* Mg3ZnAl (110) [No. 12], 12.5 Å film: HSE06 hybrid DFT workfunction 3.70 eV
* CoSb2O3Br2, point defect S_O (site 2 of 2) in a sheet, 1 in 12: N12-SX (remark: not the ground state; doubtful) E_vac − E_VBM 6.81 eV
* HfTa5Ir10 [No. 10]: DFT (PBEsol) density of states within about 0.4 eV of the Fermi energy 0.602 states/eV per atom, ΔH_mix relative to Hf3Ir5 (Pbam) and Ta3Ir5 (Pbam) 16.77 meV/atom
* Cu4Si2Te5Se [No. 1]: DFT (PBEsol) formation energy per atom -0.07 eV atom⁻¹